1. Hg3Au2S4 (space group Pban, #50): r2SCAN+rVV10 K_0 31 GPa
2. ThCuGa (space group P63mc): r2SCAN K_0 99 GPa